Formula	Symmetry	System	Functional	Result
ordered Mg0.5Cd1.5Pd	P6/mmm	keeping the MgPd2Zn3 lattice	HSE06 hybrid DFT	density of states within about 0.2 eV of the Fermi level 0.312 states/eV per atom
Nb2Pd	I4/mcm	-1.6% (001) biaxial strain	optB86b-vdW	density of states within about 0.2 eV of the Fermi level 1.127 states/eV per atom; energy relative to the unstrained cell 10.66 meV/atom; mean in-plane stress, positive in tension -6.122 GPa